Computed values

According to DFT (r2SCAN), SrNiC2 in Amm2 has a magnetic moment of 0.00 μB per atom.